[r²SCAN+U] FeCrO4 (space group I41md): energy of formation = -1.64 eV per atom